First-principles data

Within r2SCAN, Si: the Si(001) surface with 1 B, 1 C, 1 Si and 1 H added, structure d967dc is found to have a net change in energy since the start of -2.08 eV.

Within PBEsol, HfO2: monoclinic HfO2 with 2 C and 2 F added, and 2 O removed, structure e22af7 is found to have a net change in energy since the start of -0.53 eV.